Relaxed structures from a DFT study of Ge on Ga's site next to interstitial N in GaN (P63mc)

They can include metastable forms and reference structures, such as a clean host or a free molecule. Learned potentials proposed many of the starting structures, and made any amorphous part.

A periodic cell (Ga77GeN79), relaxed in HSE06:
157
Lattice="11.1438 -2.7574 5.1846 -1.592 -8.2721 10.3692 6.3679 -5.5148 -10.3692" pbc="T T T"
N 8.036 -6.545 -8.426
Ga 6.375 -7.321 -7.774
N 9.568 -7.362 -5.823
N 12.759 -7.354 -5.83
N 6.36 -7.339 -5.822
N 4.673 -4.636 -5.715
Ga 6.371 -9.178 -5.197
Ga 7.964 -6.433 -5.194
Ga 11.152 -6.438 -5.186
Ga 4.758 -6.455 -5.145
N 6.364 -3.677 -3.31
N 6.374 -9.193 -3.238
N 9.548 -9.194 -3.227
N 12.725 -9.191 -3.224
N 15.908 -9.159 -3.213
N 4.771 -6.452 -3.202
N 7.942 -6.437 -3.24
N 11.098 -6.432 -3.237
N 3.164 -3.672 -3.198
Ga 4.784 -10.107 -2.64
Ga 7.96 -10.112 -2.595
Ga 11.138 -10.114 -2.588
Ga 14.321 -10.109 -2.584
Ga 6.364 -7.359 -2.585
Ga 9.524 -7.353 -2.594
Ga 12.664 -7.353 -2.583
Ga 4.79 -4.588 -2.63
Ga 7.933 -4.586 -2.629
Ga 15.717 -7.371 -2.468
N 6.414 -12.892 -0.762
N 4.771 -10.174 -0.662
N 4.785 -4.604 -0.659
N 7.953 -4.607 -0.66
N 7.951 -10.12 -0.636
N 11.136 -10.113 -0.633
N 14.313 -10.12 -0.631
N 3.184 -7.364 -0.634
N 6.358 -7.386 -0.629
N 9.533 -7.361 -0.639
N 12.7 -7.353 -0.629
N 11.133 -4.602 -0.65
N 3.195 -1.843 -0.637
Ge 4.872 -12.001 -0.178
Ga 7.988 -11.951 0.001
Ga 14.324 -11.952 -0.005
Ga 11.153 -11.95 0.003
Ga 6.364 -9.221 0.028
Ga 9.545 -9.194 0.006
Ga 12.727 -9.19 0.006
Ga 4.777 -6.436 -0.006
Ga 7.946 -6.44 -0.004
Ga 11.117 -6.436 0.004
Ga 14.277 -6.425 0.047
Ga 3.198 -3.688 -0.011
Ga 6.37 -3.683 -0.015
Ga 9.542 -3.687 -0.019
Ga 1.607 -0.94 0.002
N 5.262 -12.228 1.517
N 9.587 -14.723 1.949
N 8.099 -11.959 1.943
N 3.12 -9.097 1.949
N 3.213 -3.716 1.943
N 6.383 -3.685 1.945
N 9.555 -3.68 1.941
N 11.196 -11.947 1.954
N 14.341 -11.948 1.951
N 6.347 -9.199 1.974
N 9.543 -9.194 1.959
N 12.732 -9.189 1.961
N 1.565 -6.396 1.95
N 4.784 -6.437 1.951
N 7.961 -6.432 1.953
N 11.134 -6.434 1.959
N 4.391 -11.724 2.516
Ga 6.584 -12.99 2.554
Ga 9.637 -12.885 2.599
Ga 12.764 -12.873 2.592
Ga 7.951 -10.132 2.598
Ga 11.142 -10.111 2.593
Ga 14.321 -10.11 2.601
Ga 9.547 -7.357 2.595
Ga 12.725 -7.353 2.604
Ga 3.155 -7.29 2.59
Ga 6.376 -7.348 2.597
Ga 1.585 -4.565 2.581
Ga 4.799 -4.609 2.592
Ga 7.97 -4.596 2.593
Ga 11.144 -4.596 2.586
Ga 3.243 -1.899 2.593
Ga 6.392 -1.853 2.585
Ga 4.698 -9.922 2.715
N 14.384 -15.582 4.517
N 6.4 -12.884 4.492
N 12.744 -12.869 4.548
N 1.592 -10.11 4.548
N 11.143 -10.11 4.547
N 3.18 -7.323 4.543
N 9.555 -7.346 4.549
N 1.593 -4.573 4.535
N 4.789 -4.59 4.547
N 11.148 -4.582 4.545
N 9.571 -12.873 4.55
N 7.956 -10.107 4.55
N 12.733 -7.35 4.554
N 6.386 -7.327 4.551
N 7.986 -4.565 4.551
N 4.766 -9.996 4.653
Ga 4.751 -11.931 4.991
Ga 12.736 -14.693 5.198
Ga 7.963 -11.951 5.175
Ga 14.317 -11.95 5.2
Ga 11.148 -11.945 5.193
Ga 3.153 -9.152 5.225
Ga 6.385 -9.159 5.22
Ga 9.55 -9.188 5.183
Ga 12.732 -9.189 5.186
Ga 1.596 -6.409 5.162
Ga 4.782 -6.428 5.186
Ga 7.972 -6.412 5.187
Ga 11.144 -6.426 5.188
Ga 3.193 -3.678 5.188
Ga 6.377 -3.672 5.191
Ga 9.577 -3.652 5.209
N 12.619 -14.696 7.133
N 7.95 -11.946 7.127
N 11.128 -11.939 7.143
N 9.546 -9.181 7.138
N 1.614 -6.422 7.111
N 4.781 -6.433 7.14
N 7.96 -6.423 7.139
N 11.132 -6.407 7.138
N 3.166 -9.18 7.165
N 6.379 -9.179 7.163
Ga 4.775 -10.128 7.735
Ga 0.037 -7.373 7.672
Ga 9.535 -12.867 7.765
Ga 12.726 -12.861 7.778
Ga 1.588 -10.111 7.787
Ga 7.96 -10.111 7.773
Ga 11.137 -10.101 7.77
Ga 3.193 -7.348 7.78
Ga 6.372 -7.346 7.782
Ga 9.552 -7.342 7.771
N 4.782 -10.123 9.708
N 7.962 -10.117 9.727
N 11.148 -10.107 9.726
N 3.198 -7.358 9.728
N 6.371 -7.356 9.732
N 9.554 -7.347 9.727
Ga 11.136 -11.958 10.341
Ga 6.364 -9.198 10.347
Ga 9.552 -9.189 10.342
Ga 3.201 -9.201 10.36
N 11.142 -11.97 12.292
N 6.38 -9.192 12.309
N 9.565 -9.195 12.302
Ga 7.965 -10.114 12.907

A periodic cell (Ga77GeN79, charge +1, net moment 1 μB), relaxed in HSE06:
157
Lattice="11.1438 -2.7574 5.1846 -1.592 -8.2721 10.3692 6.3679 -5.5148 -10.3692" pbc="T T T"
N 8.01 -6.481 -8.433
Ga 6.371 -7.319 -7.776
N 12.747 -7.356 -5.833
N 6.362 -7.336 -5.828
N 9.553 -7.349 -5.831
N 4.72 -4.609 -5.768
Ga 6.373 -9.178 -5.199
Ga 9.554 -9.186 -5.186
Ga 4.765 -6.445 -5.159
Ga 7.956 -6.425 -5.195
Ga 11.143 -6.435 -5.19
N 6.362 -3.677 -3.261
N 6.374 -9.191 -3.239
N 9.546 -9.19 -3.232
N 12.722 -9.191 -3.228
N 15.903 -9.162 -3.228
N 4.771 -6.444 -3.215
N 7.937 -6.43 -3.242
N 11.088 -6.428 -3.241
N 14.184 -6.418 -3.241
N 3.174 -3.678 -3.211
Ga 4.788 -10.109 -2.647
Ga 7.961 -10.11 -2.599
Ga 11.134 -10.114 -2.591
Ga 14.31 -10.117 -2.588
Ga 6.361 -7.358 -2.587
Ga 9.518 -7.352 -2.596
Ga 12.641 -7.356 -2.585
Ga 4.779 -4.597 -2.603
Ga 7.945 -4.592 -2.605
Ga 15.651 -7.395 -2.504
N 6.416 -12.894 -0.763
N 4.779 -10.206 -0.657
N 11.135 -4.603 -0.651
N 7.954 -10.119 -0.638
N 11.138 -10.112 -0.636
N 14.321 -10.11 -0.636
N 3.192 -7.38 -0.631
N 6.356 -7.393 -0.629
N 9.536 -7.36 -0.642
N 12.711 -7.354 -0.633
N 4.782 -4.609 -0.646
N 7.953 -4.61 -0.649
N 3.196 -1.846 -0.639
Ge 4.851 -12.042 -0.251
Ga 8.002 -11.945 -0.009
Ga 11.158 -11.947 0.002
Ga 14.329 -11.947 -0.005
Ga 3.181 -9.21 0.019
Ga 6.368 -9.226 0.026
Ga 9.551 -9.192 0.003
Ga 12.729 -9.191 0.005
Ga 4.778 -6.444 0.001
Ga 7.948 -6.447 -0.002
Ga 11.123 -6.437 0.002
Ga 14.289 -6.424 0.034
Ga 3.195 -3.69 -0.007
Ga 6.369 -3.685 -0.007
Ga 9.545 -3.69 -0.017
Ga 1.61 -0.949 -0.013
N 5.244 -12.147 1.506
N 9.576 -14.715 1.949
N 8.098 -11.946 1.938
N 1.573 -6.406 1.95
N 3.201 -3.697 1.945
N 6.377 -3.685 1.948
N 9.553 -3.687 1.942
N 11.197 -11.945 1.953
N 14.344 -11.95 1.953
N 6.353 -9.202 1.98
N 9.551 -9.19 1.956
N 12.738 -9.192 1.959
N 3.146 -9.134 1.965
N 4.781 -6.438 1.955
N 7.963 -6.436 1.952
N 11.14 -6.436 1.956
N 4.309 -11.686 2.331
Ga 6.61 -12.952 2.577
Ga 9.641 -12.88 2.597
Ga 12.765 -12.871 2.591
Ga 7.969 -10.117 2.603
Ga 11.148 -10.109 2.593
Ga 14.325 -10.113 2.599
Ga 9.553 -7.354 2.595
Ga 12.729 -7.356 2.599
Ga 3.16 -7.3 2.592
Ga 6.38 -7.34 2.599
Ga 1.585 -4.57 2.581
Ga 4.788 -4.603 2.591
Ga 7.963 -4.6 2.588
Ga 11.145 -4.6 2.581
Ga 3.226 -1.877 2.588
Ga 6.382 -1.852 2.583
Ga 4.733 -9.889 2.767
N 14.367 -15.604 4.515
N 6.37 -12.852 4.497
N 9.562 -12.868 4.548
N 1.596 -10.11 4.548
N 11.146 -10.11 4.546
N 12.738 -7.356 4.55
N 3.185 -7.335 4.543
N 9.556 -7.346 4.548
N 1.593 -4.576 4.533
N 4.78 -4.589 4.545
N 7.973 -4.575 4.546
N 11.149 -4.586 4.542
N 12.744 -12.871 4.55
N 7.961 -10.102 4.553
N 6.38 -7.335 4.552
N 4.777 -10.031 4.669
Ga 4.756 -11.929 5.135
Ga 12.715 -14.693 5.19
Ga 7.965 -11.94 5.183
Ga 11.146 -11.943 5.191
Ga 3.153 -9.156 5.231
Ga 6.397 -9.158 5.234
Ga 9.558 -9.185 5.186
Ga 12.738 -9.196 5.183
Ga 1.6 -6.411 5.16
Ga 4.781 -6.426 5.187
Ga 7.97 -6.42 5.185
Ga 11.148 -6.433 5.184
Ga 6.368 -3.674 5.187
Ga 9.563 -3.681 5.193
N 7.947 -11.943 7.131
N 11.127 -11.936 7.141
N 9.549 -9.179 7.14
N 1.617 -6.422 7.11
N 4.782 -6.433 7.139
N 7.961 -6.426 7.137
N 11.138 -6.402 7.136
N 3.171 -9.184 7.167
N 6.379 -9.18 7.171
Ga 0.046 -7.378 7.658
Ga 9.534 -12.866 7.765
Ga 12.712 -12.856 7.782
Ga 1.592 -10.117 7.782
Ga 4.777 -10.115 7.762
Ga 7.964 -10.108 7.781
Ga 11.138 -10.098 7.772
Ga 3.197 -7.347 7.777
Ga 6.373 -7.344 7.785
Ga 9.555 -7.34 7.772
N 4.782 -10.121 9.721
N 7.963 -10.118 9.734
N 11.15 -10.108 9.729
N 3.201 -7.359 9.726
N 6.375 -7.352 9.734
N 9.556 -7.347 9.729
Ga 11.135 -11.959 10.341
Ga 9.554 -9.19 10.343
Ga 3.199 -9.199 10.362
Ga 6.366 -9.194 10.352
N 11.146 -11.975 12.292
N 6.374 -9.192 12.313
N 9.564 -9.202 12.309
Ga 7.954 -10.123 12.89

A periodic cell (Ga77GeN79, charge +2, net moment 2 μB), relaxed in HSE06:
157
Lattice="11.1438 -2.7574 5.1846 -1.592 -8.2721 10.3692 6.3679 -5.5148 -10.3692" pbc="T T T"
N 7.958 -6.434 -8.404
Ga 6.4 -7.382 -7.726
N 6.367 -7.363 -5.792
N 9.523 -7.361 -5.827
N 12.66 -7.351 -5.844
N 4.773 -4.598 -5.843
Ga 6.375 -9.2 -5.172
Ga 4.772 -6.433 -5.183
Ga 7.949 -6.441 -5.163
Ga 11.074 -6.427 -5.181
N 6.355 -9.213 -3.217
N 9.547 -9.191 -3.231
N 12.74 -9.192 -3.227
N 15.926 -9.242 -3.154
N 4.773 -6.438 -3.23
N 7.956 -6.443 -3.218
N 11.142 -6.438 -3.232
N 3.183 -3.678 -3.235
N 6.36 -3.685 -3.239
Ga 4.766 -10.1 -2.577
Ga 7.962 -10.111 -2.586
Ga 11.136 -10.107 -2.594
Ga 14.304 -10.128 -2.551
Ga 6.362 -7.357 -2.591
Ga 9.548 -7.357 -2.584
Ga 12.728 -7.361 -2.582
Ga 15.935 -7.363 -2.61
Ga 4.773 -4.601 -2.593
Ga 7.949 -4.601 -2.604
N 6.457 -12.879 -0.636
N 4.788 -10.126 -0.624
N 7.967 -10.108 -0.632
N 11.144 -10.1 -0.641
N 14.32 -10.114 -0.615
N 3.196 -7.373 -0.639
N 12.739 -7.351 -0.638
N 6.372 -7.347 -0.637
N 9.554 -7.347 -0.634
N 4.781 -4.603 -0.639
N 7.955 -4.597 -0.643
N 11.15 -4.598 -0.641
N 3.189 -1.848 -0.64
Ga 8.038 -11.942 0.007
Ga 11.155 -11.933 -0.013
Ga 14.332 -11.949 0
Ga 3.186 -9.196 0.016
Ga 6.393 -9.162 0.007
Ga 9.557 -9.182 0.003
Ga 12.731 -9.188 0.007
Ga 4.777 -6.436 0.001
Ga 7.963 -6.432 -0.002
Ga 11.146 -6.438 -0.002
Ga 14.332 -6.437 -0.001
Ga 3.195 -3.686 0
Ga 6.364 -3.681 -0.013
Ga 1.617 -0.937 0.018
Ga 5.075 -11.842 0.153
N 9.545 -14.697 1.941
N 11.139 -11.942 1.943
N 9.547 -3.614 1.936
N 14.328 -11.958 1.959
N 4.823 -11.929 2.033
N 7.968 -11.945 1.959
N 3.189 -9.199 1.96
N 6.374 -9.182 1.958
N 9.549 -9.183 1.955
N 12.732 -9.191 1.957
N 1.597 -6.442 1.951
N 4.779 -6.433 1.954
N 7.97 -6.41 1.958
N 11.137 -6.419 1.953
N 3.187 -3.679 1.953
N 6.372 -3.671 1.95
Ga 6.407 -12.883 2.644
Ga 9.554 -12.862 2.596
Ga 12.723 -12.827 2.576
Ga 4.786 -10.079 2.635
Ga 7.963 -10.104 2.6
Ga 11.138 -10.098 2.59
Ga 14.327 -10.105 2.593
Ga 3.188 -7.352 2.592
Ga 12.739 -7.353 2.588
Ga 6.372 -7.342 2.591
Ga 9.553 -7.349 2.595
Ga 1.602 -4.608 2.597
Ga 4.772 -4.599 2.592
Ga 7.943 -4.589 2.6
Ga 11.166 -4.6 2.599
Ga 3.182 -1.846 2.591
Ga 6.326 -1.846 2.571
N 13.93 -15.394 4.122
N 9.542 -12.862 4.55
N 12.699 -12.805 4.528
N 1.59 -10.113 4.545
N 11.134 -10.084 4.543
N 3.183 -7.352 4.544
N 6.362 -7.354 4.544
N 12.764 -7.381 4.539
N 11.195 -4.666 4.547
N 1.594 -4.6 4.549
N 4.784 -4.591 4.544
N 6.372 -12.876 4.576
N 4.772 -10.104 4.57
N 7.955 -10.107 4.554
N 9.552 -7.348 4.55
N 7.973 -4.59 4.553
N 14.788 -15.89 4.891
Ga 12.47 -14.555 5.22
Ga 4.769 -11.953 5.18
Ga 7.953 -11.941 5.197
Ga 11.103 -11.896 5.186
Ga 3.177 -9.186 5.187
Ga 6.364 -9.19 5.192
Ga 9.542 -9.184 5.187
Ga 12.75 -9.209 5.182
Ga 7.944 -6.46 5.184
Ga 11.184 -6.505 5.19
Ga 1.598 -6.434 5.182
Ga 4.77 -6.43 5.178
Ga 3.183 -3.681 5.186
Ga 6.363 -3.674 5.198
Ga 9.605 -3.989 5.334
N 12.74 -14.71 7.108
N 11.145 -11.952 7.136
N 3.17 -9.187 7.135
N 6.362 -9.189 7.147
N 9.553 -9.191 7.145
N 1.573 -6.433 7.137
N 4.767 -6.427 7.129
N 7.961 -6.432 7.133
N 11.154 -6.445 7.142
N 7.959 -11.951 7.151
Ga 4.758 -10.119 7.749
Ga 9.555 -12.872 7.77
Ga 12.741 -12.86 7.786
Ga 1.595 -10.119 7.777
Ga 7.958 -10.109 7.758
Ga 11.151 -10.111 7.769
Ga 0.016 -7.371 7.784
Ga 3.183 -7.352 7.766
Ga 6.36 -7.34 7.754
Ga 9.554 -7.349 7.77
N 4.756 -10.123 9.702
N 7.954 -10.105 9.737
N 11.149 -10.115 9.728
N 3.218 -7.357 9.719
N 6.374 -7.328 9.705
N 9.556 -7.347 9.729
Ga 6.322 -9.166 10.245
Ga 7.959 -11.969 10.293
Ga 9.571 -9.182 10.295
Ga 11.147 -11.952 10.365
Ga 3.18 -9.192 10.354
N 6.338 -9.174 12.214
N 11.138 -11.947 12.326
N 9.496 -9.219 12.307
Ge 7.888 -10.069 12.628

A periodic cell (Ga77GeN79, charge +1, net moment 1 μB), relaxed in HSE06:
157
Lattice="11.1438 -2.7574 5.1846 -1.592 -8.2721 10.3692 6.3679 -5.5148 -10.3692" pbc="T T T"
N 7.959 -6.435 -8.405
Ga 6.395 -7.383 -7.737
N 4.772 -4.601 -5.852
N 6.368 -7.37 -5.795
N 9.528 -7.359 -5.826
N 12.668 -7.333 -5.844
Ga 6.369 -9.206 -5.168
Ga 4.773 -6.433 -5.191
Ga 7.95 -6.447 -5.163
Ga 11.089 -6.423 -5.184
N 6.344 -9.225 -3.212
N 9.544 -9.194 -3.231
N 12.745 -9.189 -3.235
N 15.936 -9.248 -3.174
N 7.953 -6.45 -3.217
N 4.774 -6.44 -3.234
N 11.141 -6.437 -3.233
N 3.185 -3.679 -3.239
N 6.36 -3.685 -3.244
Ga 4.751 -10.134 -2.562
Ga 7.956 -10.116 -2.584
Ga 11.142 -10.103 -2.6
Ga 14.319 -10.122 -2.569
Ga 6.357 -7.369 -2.59
Ga 9.55 -7.358 -2.587
Ga 12.743 -7.352 -2.602
Ga 15.944 -7.362 -2.64
Ga 4.774 -4.603 -2.597
Ga 7.948 -4.604 -2.606
N 12.743 -7.351 -0.651
N 6.439 -12.877 -0.625
N 4.784 -10.136 -0.609
N 7.966 -10.11 -0.631
N 11.145 -10.099 -0.646
N 14.323 -10.117 -0.624
N 3.201 -7.37 -0.64
N 6.371 -7.354 -0.636
N 9.554 -7.35 -0.637
N 4.785 -4.603 -0.642
N 7.956 -4.6 -0.648
N 11.151 -4.6 -0.643
N 3.196 -1.85 -0.64
Ga 14.332 -11.951 0
Ga 8.017 -11.946 0.008
Ga 11.152 -11.934 -0.015
Ga 3.183 -9.198 0.01
Ga 6.381 -9.177 0.01
Ga 9.556 -9.185 0
Ga 12.736 -9.188 -0.002
Ga 4.78 -6.436 0.001
Ga 7.962 -6.435 -0.004
Ga 11.15 -6.441 -0.009
Ga 14.336 -6.438 -0.01
Ga 3.196 -3.687 -0.002
Ga 6.368 -3.678 -0.014
Ga 1.613 -0.938 0.011
Ga 4.992 -11.882 0.179
N 9.544 -14.697 1.941
N 11.139 -11.938 1.939
N 12.736 -9.195 1.95
N 11.143 -6.432 1.944
N 6.375 -3.669 1.948
N 9.554 -3.637 1.924
N 14.33 -11.961 1.958
N 7.972 -11.944 1.961
N 3.192 -9.194 1.961
N 6.377 -9.176 1.963
N 9.549 -9.184 1.952
N 1.597 -6.443 1.952
N 4.78 -6.43 1.955
N 7.971 -6.413 1.954
N 3.188 -3.68 1.954
N 4.844 -11.913 2.081
Ga 6.411 -12.881 2.648
Ga 9.557 -12.861 2.594
Ga 12.724 -12.832 2.581
Ga 4.79 -10.073 2.644
Ga 7.963 -10.105 2.599
Ga 11.139 -10.098 2.588
Ga 14.33 -10.112 2.591
Ga 3.188 -7.352 2.593
Ga 12.743 -7.359 2.586
Ga 6.376 -7.339 2.592
Ga 9.555 -7.35 2.591
Ga 1.603 -4.609 2.599
Ga 4.779 -4.594 2.592
Ga 7.952 -4.587 2.599
Ga 11.17 -4.611 2.597
Ga 3.183 -1.844 2.59
Ga 6.336 -1.838 2.574
N 13.925 -15.32 4.098
N 9.537 -12.856 4.548
N 12.675 -12.751 4.529
N 1.59 -10.111 4.541
N 11.127 -10.071 4.541
N 12.774 -7.394 4.537
N 3.182 -7.346 4.547
N 6.367 -7.346 4.545
N 9.552 -7.348 4.546
N 11.228 -4.711 4.536
N 4.793 -4.583 4.545
N 7.987 -4.587 4.547
N 6.373 -12.881 4.584
N 4.772 -10.095 4.581
N 7.951 -10.106 4.554
N 1.595 -4.601 4.553
N 14.788 -15.9 4.926
Ga 12.541 -14.543 5.168
Ga 4.766 -11.953 5.169
Ga 7.95 -11.941 5.197
Ga 11.094 -11.884 5.189
Ga 3.175 -9.182 5.188
Ga 6.365 -9.182 5.193
Ga 9.537 -9.178 5.184
Ga 12.752 -9.215 5.182
Ga 11.189 -6.516 5.19
Ga 1.591 -6.435 5.187
Ga 4.774 -6.423 5.177
Ga 7.955 -6.443 5.182
Ga 3.188 -3.679 5.185
Ga 6.385 -3.656 5.185
Ga 9.646 -3.932 5.274
N 12.746 -14.699 7.088
N 7.956 -11.953 7.148
N 11.14 -11.946 7.14
N 3.169 -9.186 7.135
N 6.362 -9.187 7.145
N 9.55 -9.192 7.141
N 11.157 -6.455 7.144
N 1.562 -6.438 7.142
N 4.764 -6.425 7.128
N 7.962 -6.434 7.132
Ga 4.759 -10.119 7.745
Ga 9.554 -12.872 7.77
Ga 12.741 -12.862 7.776
Ga 1.594 -10.118 7.777
Ga 7.957 -10.111 7.757
Ga 11.147 -10.109 7.774
Ga -0.011 -7.372 7.796
Ga 9.553 -7.352 7.773
Ga 3.176 -7.35 7.769
Ga 6.361 -7.338 7.752
N 4.757 -10.122 9.697
N 7.95 -10.111 9.722
N 11.144 -10.113 9.731
N 3.212 -7.354 9.72
N 9.553 -7.356 9.731
N 6.372 -7.327 9.7
Ga 6.328 -9.167 10.249
Ga 7.96 -11.967 10.301
Ga 9.555 -9.193 10.318
Ga 11.147 -11.952 10.365
Ga 3.183 -9.191 10.354
N 6.325 -9.166 12.197
N 11.14 -11.949 12.324
N 9.472 -9.243 12.307
Ge 7.845 -10.096 12.711

A periodic cell (Ga77GeN79, charge +1, net moment 1 μB), relaxed in HSE06:
157
Lattice="11.1438 -2.7574 5.1846 -1.592 -8.2721 10.3692 6.3679 -5.5148 -10.3692" pbc="T T T"
N 8.028 -6.551 -8.432
Ga 6.374 -7.343 -7.77
N 9.568 -7.356 -5.824
N 6.364 -7.345 -5.82
N 12.772 -7.349 -5.822
N 4.71 -4.629 -5.7
Ga 6.376 -9.186 -5.198
Ga 7.963 -6.44 -5.187
Ga 11.157 -6.436 -5.188
Ga 4.765 -6.467 -5.135
N 6.366 -3.676 -3.262
N 6.379 -9.189 -3.239
N 9.553 -9.192 -3.23
N 12.733 -9.189 -3.223
N 15.916 -9.164 -3.206
N 4.774 -6.451 -3.198
N 7.95 -6.433 -3.237
N 11.114 -6.432 -3.238
N 3.17 -3.676 -3.198
Ga 4.784 -10.094 -2.658
Ga 7.966 -10.112 -2.602
Ga 11.143 -10.113 -2.591
Ga 14.318 -10.121 -2.585
Ga 6.37 -7.356 -2.584
Ga 9.535 -7.354 -2.595
Ga 12.677 -7.353 -2.584
Ga 4.78 -4.596 -2.604
Ga 7.947 -4.593 -2.605
Ga 15.706 -7.419 -2.417
N 6.416 -12.894 -0.764
N 4.779 -10.15 -0.666
N 11.135 -4.603 -0.651
N 7.955 -10.12 -0.641
N 11.14 -10.113 -0.636
N 14.32 -10.116 -0.632
N 3.185 -7.357 -0.637
N 6.364 -7.373 -0.631
N 9.54 -7.36 -0.64
N 12.715 -7.353 -0.631
N 4.786 -4.601 -0.647
N 7.958 -4.603 -0.648
N 3.2 -1.843 -0.641
Ge 4.897 -11.964 -0.25
Ga 7.998 -11.951 -0.015
Ga 14.324 -11.952 -0.008
Ga 11.155 -11.95 -0.002
Ga 6.381 -9.198 0.012
Ga 9.551 -9.194 0.001
Ga 12.729 -9.192 0.006
Ga 4.778 -6.434 -0.003
Ga 7.956 -6.436 -0.001
Ga 11.125 -6.437 0.002
Ga 3.196 -3.689 -0.008
Ga 6.373 -3.682 -0.004
Ga 9.548 -3.684 -0.014
Ga 1.61 -0.955 -0.009
Ga 14.282 -6.424 0.052
N 5.185 -12.253 1.506
N 8.034 -11.97 1.935
N 14.332 -11.946 1.95
N 3.1 -9.078 1.944
N 1.557 -6.393 1.948
N 3.211 -3.716 1.944
N 9.56 -3.678 1.946
N 9.582 -14.721 1.953
N 11.175 -11.949 1.951
N 6.345 -9.194 1.96
N 9.535 -9.201 1.955
N 12.73 -9.191 1.959
N 4.784 -6.435 1.952
N 7.965 -6.429 1.954
N 11.135 -6.437 1.957
N 6.385 -3.681 1.953
N 4.318 -11.673 2.33
Ga 6.567 -13.032 2.576
Ga 9.612 -12.884 2.592
Ga 12.752 -12.871 2.59
Ga 7.945 -10.131 2.595
Ga 11.138 -10.111 2.591
Ga 14.318 -10.108 2.599
Ga 9.548 -7.36 2.594
Ga 12.724 -7.355 2.603
Ga 3.148 -7.27 2.59
Ga 6.38 -7.336 2.595
Ga 1.584 -4.567 2.581
Ga 4.801 -4.605 2.593
Ga 7.973 -4.593 2.596
Ga 11.146 -4.6 2.585
Ga 3.244 -1.904 2.594
Ga 6.394 -1.848 2.591
Ga 4.685 -9.854 2.68
N 14.415 -15.575 4.525
N 6.359 -12.875 4.495
N 9.556 -12.871 4.543
N 12.741 -12.869 4.549
N 1.594 -10.114 4.547
N 7.952 -10.112 4.543
N 11.141 -10.111 4.544
N 9.554 -7.35 4.546
N 3.188 -7.333 4.541
N 6.382 -7.337 4.546
N 1.599 -4.578 4.535
N 4.793 -4.588 4.548
N 11.15 -4.586 4.545
N 4.766 -10.052 4.6
N 12.734 -7.35 4.552
N 7.992 -4.564 4.555
Ga 4.753 -11.939 5.135
Ga 12.753 -14.69 5.203
Ga 7.954 -11.951 5.174
Ga 11.139 -11.945 5.188
Ga 14.305 -11.936 5.192
Ga 3.158 -9.163 5.212
Ga 6.38 -9.171 5.206
Ga 9.548 -9.191 5.181
Ga 12.728 -9.187 5.183
Ga 1.601 -6.414 5.16
Ga 4.785 -6.426 5.185
Ga 7.973 -6.417 5.184
Ga 11.142 -6.433 5.186
Ga 3.196 -3.677 5.186
Ga 6.381 -3.671 5.192
Ga 9.584 -3.655 5.209
N 12.666 -14.7 7.149
N 7.945 -11.949 7.124
N 11.123 -11.942 7.138
N 6.371 -9.186 7.149
N 9.542 -9.187 7.135
N 1.619 -6.425 7.109
N 4.784 -6.432 7.137
N 7.961 -6.429 7.137
N 11.13 -6.415 7.137
N 3.177 -9.187 7.152
Ga 0.045 -7.378 7.658
Ga 9.533 -12.867 7.766
Ga 12.713 -12.851 7.782
Ga 1.595 -10.114 7.782
Ga 4.777 -10.116 7.763
Ga 7.957 -10.113 7.771
Ga 11.133 -10.102 7.769
Ga 3.199 -7.351 7.772
Ga 6.372 -7.351 7.777
Ga 9.55 -7.349 7.771
N 4.784 -10.119 9.721
N 7.963 -10.116 9.727
N 11.15 -10.109 9.726
N 3.2 -7.361 9.724
N 6.372 -7.357 9.728
N 9.555 -7.348 9.729
Ga 11.136 -11.959 10.341
Ga 9.554 -9.191 10.34
Ga 3.201 -9.201 10.365
Ga 6.369 -9.195 10.354
N 11.147 -11.975 12.292
N 6.383 -9.191 12.315
N 9.57 -9.191 12.308
Ga 7.969 -10.114 12.904
